Calculated properties

[DFT (PBEsol)] V₂Co (space group P-3m1): enthalpy of formation = -0.11 eV per atom
[r2SCAN meta-GGA] HfAuMn (space group I4mm) (remark: not the ground state): magnetic moment per atom = 0.00 μB/atom